Calculated properties

bare cubic TaN(100), distorted, H2 adsorbed, 1.54 nm² cell; r²SCAN+rVV10 (remark: a structure isn't fully relaxed; the ideal slab's distortion is peculiar to this cell); shortest H–Ta distance between the molecule and the surface (H in the molecule, Ta in the surface) 2.24 Å; net molecular charge in the adsorbed state (Bader partitioning) 0.00 e